Relaxed structures from a DFT study of C on Sb's site at the Ga core of the 30° Shockley partial in GaSb (F-43m)

They can include metastable forms and reference structures, such as a clean host or a free molecule. Learned potentials proposed many of the starting structures, and made any amorphous part.

The defect in the dipole's cell (CGa288Sb287, charge -1), relaxed in r2SCAN:
576
Lattice="23.1983 -21.2788 1.0439 21.9976 21.2788 -0.9209 0 0 17.3492" pbc="T T T"
Sb 13.518 10.198 -0.387
Ga 31.083 11.053 -0.318
Sb 18.605 6.648 -0.196
Sb 26.135 6.621 -0.169
Ga 21.12 7.516 -0.164
Ga 28.631 7.498 -0.23
Sb 21.089 10.171 -0.174
Sb 28.597 10.15 -0.231
Ga 23.597 11.047 -0.171
Ga 16.041 11.08 -0.243
Sb 16.072 13.747 -0.213
Ga 26.095 14.585 -0.164
Ga 18.674 3.992 -0.127
Ga 26.209 3.967 -0.113
Sb 23.594 13.704 -0.13
Ga 18.598 14.612 -0.137
Sb 26.12 17.242 -0.081
Sb 18.652 17.264 -0.051
Ga 21.175 18.147 -0.02
Ga 23.842 0.431 0.05
Ga 16.464 0.454 0.058
Sb 14.02 -0.48 0.15
Ga 14.038 -3.145 0.305
Ga 29.069 -3.093 0.261
Sb 31.737 -7.44 0.432
Ga 11.613 -6.833 0.5
Ga 34.265 -6.436 0.535
Sb 11.63 -4.217 0.51
Sb 34.355 -3.715 0.451
Sb 9.083 -7.591 0.639
Ga 6.608 -3.135 0.774
Sb 6.643 -0.454 0.936
Ga 4.204 0.479 1.05
Ga 36.863 -2.418 1.13
Sb 44.597 -0.467 1.181
Ga 42.117 0.415 1.225
Sb 4.561 3.122 1.308
Ga 7.117 3.994 1.376
C 37.031 -0.378 1.506
Sb 7.179 6.658 1.479
Ga 37.323 4.104 1.627
Sb 37.353 6.724 1.661
Ga 9.716 7.517 1.689
Ga 12.259 11.129 1.748
Sb 12.359 3.05 1.832
Sb 34.906 3.097 1.763
Ga 32.373 7.545 1.787
Sb 32.348 10.187 1.822
Ga 14.866 3.985 1.949
Sb 14.81 6.646 1.863
Sb 29.894 6.627 1.926
Sb 17.309 10.195 1.938
Ga 27.346 11.034 1.948
Sb 10.365 -0.675 2.006
Ga 29.96 3.97 1.983
Sb 22.377 6.627 2.014
Ga 17.328 7.533 1.958
Ga 24.881 7.503 2.001
Sb 24.845 10.157 1.994
Ga 19.829 11.062 1.992
Sb 19.841 13.719 2.034
Sb 27.334 13.686 1.986
Sb 32.738 -0.412 2.082
Sb 19.944 3.098 2.067
Sb 27.472 3.085 2.056
Ga 22.449 3.973 2.074
Ga 22.352 14.598 2.053
Sb 22.399 17.254 2.144
Ga 24.904 18.15 2.117
Sb 25.149 -0.452 2.21
Ga 20.102 0.447 2.241
Ga 27.647 0.431 2.165
Sb 17.613 -0.446 2.288
Ga 12.733 0.44 2.263
Ga 35.28 0.474 2.309
Sb 20.265 -18.196 2.388
Ga 22.755 -17.271 2.35
Sb 22.828 -14.616 2.431
Ga 25.337 -13.724 2.441
Ga 22.833 -6.639 2.44
Sb 22.774 -3.984 2.37
Ga 17.756 -3.101 2.396
Ga 25.278 -3.104 2.373
Ga 17.85 -13.709 2.495
Sb 17.856 -11.06 2.521
Sb 25.369 -11.066 2.472
Ga 20.351 -10.177 2.474
Ga 27.885 -10.178 2.518
Sb 20.332 -7.523 2.457
Sb 27.887 -7.519 2.49
Ga 15.316 -6.665 2.537
Sb 15.274 -4.008 2.484
Sb 30.364 -3.966 2.471
Ga 32.872 -3.04 2.508
Ga 30.405 -6.623 2.569
Ga 10.338 -3.265 2.617
Sb 32.946 -11.077 2.683
Ga 12.853 -10.23 2.659
Sb 12.837 -7.585 2.693
Sb 35.479 -7.464 2.732
Ga 7.83 -6.721 2.826
Sb 7.843 -4.075 2.889
Ga 37.993 -6.568 2.95
Ga 8.104 0.453 2.996
Sb 38.063 -3.89 3.073
Ga 38.223 0.188 3.123
Ga 40.628 -3.113 3.183
Sb 3.036 -0.46 3.225
Sb 40.798 -0.458 3.337
Ga 0.558 0.451 3.289
Sb 8.428 3.071 3.531
Sb 38.505 2.955 3.664
Ga 10.995 3.894 3.922
Ga 33.669 4.075 3.912
Sb 10.994 6.587 3.892
Sb 33.614 6.703 3.94
Ga 36.112 7.553 3.851
Sb 13.515 10.202 3.948
Ga 13.514 7.52 4.003
Ga 31.101 11.041 4.016
Sb 31.225 3.082 4.129
Sb 18.597 6.641 4.143
Ga 28.643 7.509 4.101
Sb 28.603 10.162 4.105
Ga 16.031 11.109 4.082
Sb 16.041 13.785 4.106
Sb 16.15 3.097 4.162
Ga 18.665 3.983 4.215
Ga 26.214 3.967 4.219
Sb 26.146 6.623 4.165
Ga 21.112 7.514 4.175
Sb 21.086 10.171 4.163
Ga 23.596 11.05 4.167
Sb 23.604 13.708 4.208
Ga 18.579 14.61 4.203
Ga 26.108 14.593 4.174
Ga 31.409 0.408 4.255
Sb 23.72 3.088 4.252
Sb 18.642 17.263 4.311
Sb 26.154 17.254 4.254
Ga 21.153 18.159 4.326
Sb 21.401 -0.446 4.396
Sb 28.902 -0.446 4.354
Ga 23.891 0.436 4.369
Ga 16.294 0.45 4.427
Sb 23.988 -18.164 4.513
Ga 26.51 -17.263 4.529
Ga 21.512 -3.1 4.529
Sb 13.791 -0.474 4.545
Ga 18.968 -17.325 4.552
Sb 19.066 -14.653 4.637
Sb 26.589 -14.606 4.614
Ga 21.563 -13.743 4.606
Sb 21.594 -11.08 4.638
Ga 24.1 -10.187 4.637
Sb 24.093 -7.528 4.617
Ga 19.077 -6.646 4.627
Ga 26.606 -6.645 4.643
Sb 19.02 -3.991 4.562
Sb 26.556 -3.988 4.563
Ga 14.01 -3.126 4.647
Ga 29.067 -3.092 4.603
Ga 29.114 -13.722 4.681
Sb 29.156 -11.057 4.702
Ga 16.605 -10.189 4.701
Sb 16.584 -7.538 4.691
Sb 14.118 -11.093 4.798
Ga 31.681 -10.169 4.825
Sb 31.702 -7.495 4.767
Ga 11.55 -6.658 4.849
Sb 34.255 -3.877 4.761
Ga 34.222 -6.551 4.871
Sb 11.524 -3.985 4.863
Ga 35.008 0.626 4.926
Sb 9.076 -7.586 4.978
Ga 6.666 -3.146 5.106
Sb 6.905 -0.477 5.214
Ga 36.827 -3.082 5.281
Ga 4.401 0.451 5.343
Sb 44.443 -0.449 5.535
Sb 37.274 -0.485 5.597
Ga 41.939 0.451 5.602
Sb 4.586 3.109 5.636
Ga 7.129 3.982 5.696
Sb 7.186 6.647 5.804
Ga 37.352 3.991 5.853
Sb 34.895 3.096 6.004
Sb 37.369 6.644 5.973
Ga 9.719 7.507 6.022
Ga 32.38 7.525 6.145
Ga 12.254 11.111 6.093
Sb 12.318 3.032 6.189
Sb 14.795 6.633 6.205
Sb 32.352 10.173 6.169
Ga 14.844 3.964 6.294
Ga 29.958 3.971 6.281
Sb 22.378 6.628 6.349
Sb 29.893 6.626 6.26
Ga 17.315 7.532 6.29
Ga 24.883 7.502 6.333
Sb 17.298 10.198 6.265
Sb 24.843 10.156 6.33
Ga 27.343 11.029 6.286
Ga 19.823 11.057 6.328
Sb 27.327 13.68 6.33
Sb 32.853 -0.37 6.373
Sb 19.948 3.1 6.402
Sb 27.472 3.082 6.39
Ga 22.452 3.974 6.409
Sb 19.837 13.714 6.366
Ga 22.349 14.601 6.381
Ga 24.911 18.158 6.441
Ga 20.126 0.449 6.537
Ga 27.63 0.427 6.513
Sb 22.405 17.259 6.47
Sb 17.645 -0.451 6.559
Sb 25.135 -0.455 6.559
Sb 20.218 -18.169 6.718
Ga 22.731 -17.274 6.689
Sb 22.772 -3.987 6.711
Ga 17.758 -3.106 6.72
Ga 25.276 -3.107 6.71
Sb 22.816 -14.616 6.769
Ga 17.849 -13.727 6.818
Ga 25.327 -13.721 6.781
Sb 25.366 -11.062 6.81
Ga 20.349 -10.183 6.812
Sb 20.329 -7.528 6.799
Sb 27.89 -7.515 6.828
Ga 22.83 -6.643 6.78
Sb 15.278 -4.014 6.803
Sb 30.389 -3.953 6.804
Ga 32.905 -3.002 6.84
Ga 12.564 0.425 6.764
Sb 17.854 -11.073 6.858
Ga 27.884 -10.176 6.858
Ga 15.322 -6.669 6.862
Ga 30.411 -6.617 6.907
Sb 32.942 -11.092 7.021
Ga 12.853 -10.232 6.964
Sb 12.841 -7.591 6.961
Sb 35.471 -7.491 7.085
Ga 10.307 -3.262 7.143
Ga 7.822 -6.731 7.17
Ga 38 -6.638 7.349
Sb 7.817 -4.09 7.263
Sb 38.039 -3.982 7.479
Ga 40.583 -3.12 7.535
Sb 3.067 -0.448 7.478
Ga 7.927 0.477 7.505
Ga 0.577 0.454 7.556
Sb 10.283 -0.668 7.754
Sb 40.765 -0.46 7.812
Ga 38.282 0.464 7.924
Sb 8.386 3.091 7.89
Sb 38.496 3.126 8.066
Ga 33.67 3.948 8.236
Sb 10.98 6.588 8.236
Ga 36.123 7.527 8.164
Ga 10.971 3.901 8.274
Sb 33.643 6.617 8.275
Ga 13.506 7.514 8.345
Sb 13.514 10.191 8.292
Ga 31.087 11.043 8.344
Ga 28.636 7.494 8.438
Sb 28.599 10.147 8.44
Ga 16.04 11.069 8.437
Ga 31.454 0.459 8.507
Sb 16.169 3.096 8.497
Sb 31.191 3.102 8.459
Ga 18.671 4 8.548
Sb 26.138 6.617 8.501
Sb 18.599 6.658 8.479
Ga 21.116 7.519 8.511
Sb 21.083 10.174 8.502
Ga 23.592 11.051 8.504
Sb 16.064 13.731 8.475
Sb 23.587 13.708 8.546
Ga 18.589 14.601 8.543
Ga 26.09 14.588 8.511
Sb 23.716 3.083 8.588
Ga 26.212 3.964 8.553
Sb 26.115 17.246 8.595
Sb 18.648 17.257 8.641
Sb 21.354 -0.448 8.739
Sb 28.945 -0.45 8.668
Ga 23.851 0.43 8.708
Ga 16.461 0.456 8.733
Ga 21.169 18.153 8.662
Sb 23.988 -18.164 8.84
Sb 14.016 -0.48 8.826
Ga 19 -17.281 8.916
Ga 26.513 -17.268 8.853
Sb 26.591 -14.61 8.942
Ga 21.572 -13.731 8.949
Sb 19.006 -3.99 8.901
Sb 26.561 -3.985 8.898
Ga 21.501 -3.102 8.866
Ga 29.076 -3.098 8.933
Sb 19.072 -14.621 8.983
Ga 29.118 -13.735 9.011
Sb 21.6 -11.072 8.977
Sb 29.154 -11.067 9.038
Ga 16.595 -10.199 9.036
Ga 24.105 -10.182 8.976
Sb 16.569 -7.543 9.03
Sb 24.098 -7.525 8.955
Ga 19.063 -6.647 8.965
Ga 26.609 -6.642 8.98
Ga 14.038 -3.145 8.981
Sb 14.102 -11.094 9.125
Sb 31.693 -7.498 9.109
Sb 34.228 -3.871 9.113
Ga 31.678 -10.175 9.162
Ga 11.614 -6.835 9.179
Ga 34.212 -6.554 9.215
Sb 11.629 -4.218 9.187
Sb 9.085 -7.599 9.309
Ga 6.604 -3.133 9.45
Ga 36.771 -3.038 9.646
Sb 6.626 -0.452 9.612
Ga 4.179 0.477 9.726
Sb 44.573 -0.459 9.873
Ga 42.096 0.445 9.949
Sb 4.55 3.119 9.984
Sb 36.958 -0.399 10.117
Ga 7.109 3.99 10.052
Sb 7.172 6.652 10.155
Ga 37.315 4.027 10.293
Sb 37.357 6.669 10.33
Ga 9.71 7.508 10.368
Ga 32.378 7.538 10.443
Ga 12.253 11.113 10.433
Sb 12.358 3.051 10.507
Sb 34.831 3.19 10.473
Sb 14.809 6.648 10.541
Sb 32.351 10.18 10.486
Ga 14.865 3.987 10.625
Sb 29.897 6.624 10.596
Ga 17.326 7.539 10.639
Sb 17.303 10.202 10.628
Ga 27.347 11.031 10.619
Sb 10.36 -0.673 10.679
Sb 19.945 3.098 10.738
Sb 27.472 3.082 10.725
Ga 22.451 3.971 10.746
Ga 29.959 3.968 10.655
Sb 22.378 6.626 10.686
Ga 24.883 7.5 10.672
Sb 24.846 10.155 10.665
Ga 19.826 11.063 10.671
Sb 19.834 13.72 10.717
Sb 27.333 13.683 10.657
Ga 22.346 14.602 10.73
Sb 32.532 -0.441 10.788
Ga 27.639 0.429 10.819
Sb 22.393 17.259 10.825
Ga 24.9 18.153 10.794
Sb 25.143 -0.455 10.874
Ga 12.73 0.441 10.938
Ga 20.107 0.447 10.91
Ga 22.749 -17.272 11.03
Sb 22.774 -3.986 11.044
Ga 25.28 -3.107 11.046
Sb 17.616 -0.447 10.96
Sb 20.244 -18.169 11.065
Sb 22.825 -14.615 11.107
Ga 25.335 -13.728 11.118
Sb 25.365 -11.068 11.148
Ga 20.349 -10.182 11.149
Sb 20.33 -7.527 11.131
Ga 22.831 -6.642 11.114
Ga 17.756 -3.103 11.069
Ga 17.847 -13.722 11.171
Sb 17.852 -11.07 11.196
Ga 27.88 -10.185 11.195
Sb 27.878 -7.526 11.167
Ga 15.317 -6.669 11.21
Sb 15.275 -4.012 11.157
Sb 30.357 -3.976 11.151
Ga 32.87 -3.054 11.217
Ga 12.862 -10.248 11.332
Ga 30.394 -6.635 11.252
Ga 10.336 -3.264 11.29
Ga 34.825 0.686 11.346
Sb 32.939 -11.09 11.362
Sb 12.841 -7.599 11.367
Sb 35.474 -7.488 11.424
Ga 7.83 -6.726 11.495
Sb 7.843 -4.079 11.56
Ga 38.006 -6.632 11.682
Ga 8.099 0.455 11.667
Sb 38.045 -3.974 11.806
Ga 40.599 -3.131 11.868
Sb 3.018 -0.456 11.91
Ga 0.532 0.451 11.992
Sb 40.864 -0.479 12.112
Sb 8.427 3.072 12.205
Ga 38.396 0.379 12.294
Sb 38.524 3.073 12.427
Ga 36.125 7.522 12.531
Ga 10.995 3.894 12.598
Ga 33.625 4.161 12.625
Sb 10.993 6.587 12.57
Sb 33.594 6.766 12.637
Sb 13.516 10.204 12.634
Ga 13.514 7.521 12.684
Ga 31.103 11.036 12.685
Sb 16.152 3.095 12.836
Sb 31.208 3.088 12.814
Sb 18.599 6.639 12.818
Sb 26.148 6.62 12.837
Ga 21.114 7.512 12.849
Ga 28.646 7.506 12.775
Sb 21.089 10.168 12.837
Sb 28.604 10.159 12.777
Ga 23.598 11.048 12.839
Ga 16.031 11.109 12.788
Sb 16.04 13.785 12.845
Ga 26.11 14.591 12.845
Sb 23.721 3.086 12.925
Ga 18.668 3.981 12.889
Ga 26.216 3.964 12.894
Sb 23.605 13.706 12.879
Ga 18.576 14.614 12.891
Sb 26.156 17.251 12.925
Ga 23.894 0.435 13.042
Ga 31.276 0.409 12.958
Sb 18.626 17.268 13.002
Ga 21.143 18.159 13.009
Sb 28.808 -0.457 13.052
Sb 21.403 -0.447 13.068
Ga 16.297 0.449 13.1
Sb 23.977 -18.164 13.197
Ga 26.503 -17.264 13.207
Sb 19.02 -3.993 13.236
Sb 26.55 -3.994 13.241
Ga 21.512 -3.101 13.202
Sb 13.793 -0.475 13.218
Ga 19.007 -17.286 13.261
Sb 19.077 -14.626 13.325
Sb 26.586 -14.606 13.292
Ga 21.574 -13.732 13.286
Sb 21.596 -11.072 13.316
Ga 24.102 -10.185 13.314
Sb 24.09 -7.528 13.294
Ga 19.077 -6.648 13.302
Ga 26.601 -6.648 13.322
Ga 14.011 -3.127 13.32
Ga 29.06 -3.099 13.285
Ga 29.111 -13.721 13.357
Sb 29.154 -11.057 13.379
Ga 16.606 -10.194 13.378
Sb 16.585 -7.541 13.366
Sb 31.7 -7.491 13.448
Sb 14.126 -11.114 13.473
Ga 31.68 -10.166 13.502
Ga 11.551 -6.66 13.517
Sb 11.525 -3.987 13.535
Sb 34.247 -3.862 13.464
Sb 9.078 -7.59 13.647
Ga 34.219 -6.541 13.552
Ga 6.668 -3.149 13.778
Sb 6.911 -0.48 13.886
Ga 34.906 0.678 13.858
Ga 36.809 -3.038 13.996
Ga 4.41 0.453 14.014
Sb 44.442 -0.451 14.266
Sb 4.59 3.112 14.309
Ga 41.931 0.437 14.386
Ga 7.132 3.987 14.37
Sb 7.191 6.654 14.48
Sb 37.156 -0.445 14.556
Ga 37.344 3.994 14.642
Sb 34.856 3.189 14.719
Sb 37.37 6.648 14.685
Ga 9.723 7.518 14.699
Ga 32.364 7.554 14.849
Ga 12.259 11.138 14.773
Sb 12.32 3.031 14.863
Sb 14.798 6.629 14.881
Sb 29.887 6.63 14.942
Sb 17.307 10.185 14.95
Sb 32.346 10.195 14.854
Ga 14.847 3.961 14.968
Ga 29.952 3.973 14.974
Sb 22.381 6.626 15.022
Ga 17.32 7.522 14.97
Ga 24.885 7.5 15.007
Sb 24.846 10.154 15.003
Ga 27.346 11.027 14.959
Ga 19.829 11.054 15.003
Sb 19.845 13.71 15.042
Sb 27.329 13.678 15.002
Sb 32.731 -0.372 15.062
Sb 19.951 3.097 15.075
Sb 27.466 3.085 15.074
Ga 22.454 3.972 15.084
Ga 22.356 14.595 15.056
Sb 22.41 17.251 15.141
Ga 24.916 18.154 15.113
Sb 17.648 -0.452 15.233
Ga 20.13 0.446 15.211
Ga 27.597 0.431 15.225
Sb 25.112 -0.456 15.25
Sb 20.217 -18.178 15.425
Ga 22.73 -17.274 15.38
Sb 22.768 -3.988 15.387
Ga 17.759 -3.106 15.394
Ga 25.271 -3.109 15.388
Ga 12.568 0.424 15.438
Sb 22.816 -14.616 15.451
Ga 17.849 -13.724 15.512
Ga 25.328 -13.719 15.46
Sb 17.853 -11.071 15.539
Sb 25.368 -11.06 15.487
Ga 20.348 -10.183 15.491
Ga 27.886 -10.171 15.536
Sb 20.326 -7.528 15.476
Sb 27.893 -7.51 15.505
Ga 15.322 -6.668 15.535
Ga 22.827 -6.644 15.457
Sb 15.278 -4.013 15.476
Sb 30.392 -3.943 15.486
Ga 12.853 -10.231 15.631
Sb 12.841 -7.589 15.63
Ga 30.414 -6.605 15.587
Ga 32.913 -2.991 15.564
Sb 32.948 -11.077 15.698
Sb 35.482 -7.455 15.766
Ga 7.825 -6.734 15.842
Ga 10.308 -3.262 15.815
Sb 7.82 -4.092 15.935
Ga 37.986 -6.53 16.065
Ga 40.556 -3.084 16.214
Sb 3.1 -0.453 16.155
Ga 0.623 0.453 16.24
Ga 7.934 0.479 16.175
Sb 37.987 -3.842 16.263
Sb 10.288 -0.668 16.427
Sb 40.596 -0.428 16.558
Sb 8.39 3.093 16.562
Sb 38.45 3.023 16.836
Ga 36.109 7.56 16.85
Ga 10.974 3.904 16.947
Sb 10.984 6.592 16.909
Ga 33.671 3.977 16.966
Sb 33.634 6.641 16.972
Ga 13.509 7.518 17.018
Ga 37.968 0.325 17.149
Sb 31.195 3.104 17.148
Ga 31.453 0.458 17.248
Sb 16.171 3.094 17.171
Sb 23.713 3.084 17.267
Sb 21.348 -0.447 17.421
Sb 28.942 -0.444 17.367
Sb 24.007 -18.163 17.519
Ga 26.527 -17.259 17.528
Ga 21.5 -3.1 17.542
Ga 18.958 -17.332 17.622
Sb 26.603 -14.599 17.618
Ga 21.555 -13.747 17.627
Sb 24.095 -7.528 17.63
Ga 19.062 -6.643 17.641
Sb 19.005 -3.987 17.576
Sb 26.557 -3.985 17.575
Sb 19.054 -14.655 17.668
Ga 29.131 -13.716 17.686
Sb 21.593 -11.083 17.654
Sb 29.174 -11.043 17.713
Ga 16.594 -10.19 17.714
Ga 24.099 -10.188 17.652
Sb 16.568 -7.536 17.706
Ga 26.607 -6.642 17.655
Sb 14.096 -11.07 17.802
Ga 31.701 -10.131 17.835
